Simulation summary

formula & space group & experiment & functional & spin magnetization [T] \\
\hline
Sc4MgCo3 & P4/mmm & - & r²SCAN + SOC & 0.09 \\
cubic Fe₃Rh & Fm-3m & Fe0.75Rh0.25 (alloy): saturation moment per atom = 2.39 μB (0 K) & r²SCAN + SOC & 2.22 \\